First-principles data

Task: estimate the ωB97M-V/C-PCM//B3LYP-D4 result for the aqueous etching reaction in which HF acts with HCl to split the Si–N bond of Si(NH2)F2-NHSiH3 (a model cluster for Si3N4) (with 3 extra water molecules treated explicitly, 1 mol L⁻¹ preassembled etchant, via an associative pathway) (remark: this method missed its lab check; probably overstates the barrier, as another protonated group would leave first; ωB97M-V's Si-N barriers are far below those from measured etch rates).
Answer: maximum Gibbs energy rise from the reactants or any minimum to a later transition state at 25 °C 65.4 kJ mol⁻¹ and common logarithm of the transition-state theory (TST) rate per bond per second with 1 molar pre-associated etchant at 25 °C 1.3

Task: estimate the harmonic transition-state theory on RPBE//rev-vdW-DF2 result for SiClCH3(a) → CH3(a) + SiCl(a), Ti5Si3(0001), Si/Ti termination (remark: the program warned about an electronic state).
Answer: base-10 logarithm of the forward reaction rate constant in s⁻¹ at 200 °C -0.2, base-10 logarithm of the forward reaction rate constant in s⁻¹ at 300 °C 2.3, base-10 logarithm of the forward reaction rate constant in s⁻¹ at 400 °C 4.0 and log₁₀(k_−1/s⁻¹), reverse step, per site with θ = 1 for each reacting adsorbate, T = 300 °C 2.2

Task: estimate the rev-vdW-DF2//r2SCAN+rVV10 result for the etch step (*Si)2(*SiH)Si(OH) + HF(g) + HF(g) → (*Si)2(*SiH)SiF + HF(g) + H2O(g) (HF replacing OH, with a second HF as the proton's relay) on one-OH-one-H-per-dimer Si(100)-(2×1) with all OH on the same side of the row (simulation cell with a 1.18 nm² cross-section parallel to the surface) (remark: r2SCAN+rVV10 missed its lab check on barriers; a barrierless path may exist; a higher saddle may lie on the way; the saddle covers only a later part of the step; the surface is metastable, as it has a lower form).
Answer: activation energy from the adsorbed state 0.78 eV and highest overall barrier between any state and a later state, with the desorption step counted 1.08 eV

Task: estimate the rev-vdW-DF2 result for the band of the Hf-C stretch of CH3 bonded to Hf (mixed with the torsion of OH bonded to Si; one mode per cell) at the reacting site after the step O-H* + HfCp2Me2 → O-Hf(C5H5)2Me* + CH4 on OH-terminated α-cristobalite SiO2(101) with 4.9 single Si-OH groups per nm² (cell covering 1.6 square nanometres) (remark: not checked against measurements; the product may have lower forms).
Answer: IIR per cell (E ⊥ surface) 0.4 km/mol